α-cristobalite SiO2(101) with 4.9 single silanols per nm², band of the free O-H stretch of weakly hydrogen-bonded OH2 bonded to Y (one mode per cell) at the reacting site after the step Y-O-H* + HfCl4 → Y-O-HfCl3* + HCl (earlier: YCp3 binds at O-H and loses Cp as CpH, then H2O replaces the grafted group's Cp with OH, releasing CpH (twice)), 1.6 nm² cell; rev-vdW-DF2 (remark: such values missed their lab check in r2SCAN+rVV10; one OH had gained or lost an atom beforehand, which the equation doesn't show; the product may have lower forms); harmonic frequency ω: 3653 cm⁻¹